Computed values

* TaWReBe in F-43m, (210) surface: r2SCAN meta-GGA surface energy per unit area 2.2 J m-2
* Li10Au3Zn4GaAl2As10 in C222, (111) surface plane: r2SCAN meta-GGA surface energy per unit area 0.5 J m-2
* SrYAlTiO6 in Pc, (101) surface plane: r2SCAN meta-GGA surface energy per unit area 1.5 J m-2
* Be2PH in R-3m, (01-12) surface plane: r2SCAN meta-GGA surface energy per unit area 0.1 J m-2
* TaMn in Pm-3m, (111) surface plane, no spin: r2SCAN meta-GGA surface energy per unit area 3.7 J m-2
* ZrWCo in Imma, (010) surface plane: r2SCAN meta-GGA surface energy per unit area 2.7 J m-2
* PbW2O6 in Fm-3m, (100) surface plane: r2SCAN meta-GGA surface energy per unit area 1.1 J m-2
* LiMgCuSn in F-43m, (311) surface plane: r2SCAN meta-GGA (remark: perhaps lowered by a distortion) surface energy per unit area 0.5 J m-2
* LiBi3S5 in C2/m, (11-1) surface plane: r2SCAN+rVV10 surface energy per unit area 0.5 J m-2
* body-centered cubic Hg, (321) surface plane: r2SCAN meta-GGA surface energy per unit area 0.2 J m-2
* BaCa2SbN in P63/mmc, (10-10) surface plane: r2SCAN meta-GGA (remark: may be polar) surface energy per unit area 1.0 J m-2
* Sc6Sn2O in P-3m1, (10-11) surface plane: r2SCAN meta-GGA surface energy per unit area 1.3 J m-2
* Na2Pt3Sb2O12 in P-1, (0001) surface plane: r2SCAN+rVV10 surface energy per unit area 0.2 J m-2
* Li5Ga2Al2 in P-3m1, (01-11) surface plane: DFT (PBEsol) surface energy per unit area 0.9 J m-2
* Sc2GeSiO2 in P-4m2, (102) surface: r2SCAN meta-GGA surface energy per unit area 1.1 J m-2
* TiFe5Si4 in R-3m, (0001) surface plane, no spin: r2SCAN meta-GGA surface energy per unit area 2.8 J m-2